Computed values

Q: What does HSE give for Al (P6/mmm)?
A: The lowest zone-center optical phonon frequency (negative if imaginary) is -76.66 cm-1.

Q: What does Tersoff (force field) give for SiC (P3m1) (+1.5% biaxial strain in the (11-20) plane)?
A: The lowest zone-center optical phonon frequency (negative if imaginary) is 192.1 cm-1.

Task: estimate the HSE12 result for A15 V3Sn.
Answer: lowest zone-center optical phonon frequency (negative if imaginary) 92.76 cm-1

Q: What does HSE give for RbMgSbI6 (P312) (at p = 6 GPa)?
A: The lowest zone-center optical phonon frequency (negative if imaginary) is -34.30 cm-1.